An unsupported (0001) film with a thickness of 0.71 nm, made of WC (#187) (5 atomic layers, both faces W-terminated, 300 K, current along [1-100]) was studied in RPBE on rescaled r²SCAN geometries (remark: not checked against measurements), where its ballistic Landauer conductance per unit width at μ − EF = -0.2 eV equals 5.76 G₀/nm, its ballistic Landauer conductance per unit width at μ − EF = -0.1 eV equals 5.40 G₀/nm, its ballistic Landauer conductance per unit width at μ − EF = +0.1 eV equals 4.81 G₀/nm and its ballistic Landauer conductance per unit width at μ − EF = +0.2 eV equals 4.53 G₀/nm.
Within harmonic transition-state theory on RPBE//rev-vdW-DF2, CH_ad → Cad + H_ad on the (321) surface of Mo is found to have a log₁₀ of the forward rate constant kf (s⁻¹) at 200 °C of 6.0, a log₁₀ of the forward rate constant kf (s⁻¹) at 300 °C of 7.2, a log₁₀ of the forward rate constant kf (s⁻¹) at 400 °C of 8.1 and a log10 of the reverse rate constant in s⁻¹ at 300 °C, per site at unit coverages of 5.0.
A Hf atom occupying a Ge lattice site in Ge4Se3S (#2) (an ordered alloy, on the 2i site with 1 S + 2 Se neighbours at a mean 2.53 Å) was studied in r²SCAN+rVV10 with HSE06 band edges (remark: a lower state may be missing; spin-orbit coupling matters here, and is left out; less sure for a partly filled d or f shell), where its double donor level (2+/+) above Ev equals 0.72 eV and its double donor level (2+/+) below Ec equals 0.73 eV.
Within rev-vdW-DF2//r²SCAN+rVV10, the reaction HfCl4 → HfCl3* + Cl* on OH-terminated hexagonal La2O3(0001) at a coverage of 10.0 OH nm⁻² (1.20 nm² cell) (remark: not checked against measurements; other bonds change too; the slab has a lower form; the surface has many forms, and lower ones may exist) is found to have a ΔE_rxn (separated reactants → adsorbed products) of -3.65 eV.